First-principles data

We ran rSCAN on ScSe in F-43m, cubic and found that its formation energy is -1.50 eV/atom. We ran DFT (r2SCAN) on BaRh2GeAs in I4mm (-1.5% biaxial strain in the (001) plane) and found that its DOS within ~0.2 eV of E_F is 0.393 states/eV per atom, its E(ε) − E(0) is 4.928 meV per atom and its mean in-plane stress σ_∥ (positive = tensile) is -2.440 GPa. When MnFe2Al3 in Cmmm, orthorhombic is calculated with HISS, the atomic volume is 14.2 Å^3/atom. When AuN2Te in P-1 is calculated with optB88-vdW, the atomic volume is 26.7 Å^3/atom.